In2SeS [P-3m1], +1% biaxial strain in the (0001) plane
functional: PBEsol+D3(BJ)
electron effective mass: 0.07 m_e

AlKO$_6$Zr$_2$ [Amm2, No. 38]
functional: PBEsol
electron effective mass: 0.63 m_e

AlAs$_2$Ga$_2$P [Imm2, No. 44], (001) biaxial strain, ε = -1%
functional: RPBE
electron effective mass: 0.07 m_e

PbSe, sheet, +2% biaxial strain in its plane
functional: LDA
electron effective mass: 0.11 m_e

GeO$_8$Si$_2$Sn [P$\bar{1}$, No. 2]
functional: r2SCAN
electron effective mass: 0.34 m_e

Al$_2$AsP [R3m, No. 160]
functional: PBE+D3
electron effective mass: 0.32 m_e

GeSi [Pm, No. 6], +1.6% strain along [010], no Poisson relaxation
functional: PW91
remark: doubtful: the gap is so narrow that the bands may be inverted
electron effective mass: 0.13 m_e

HNaO$_4$S [P2$_1$/c, No. 14], +3.6% [100]/[010] shear strain
functional: SCAN
electron effective mass: 0.54 m_e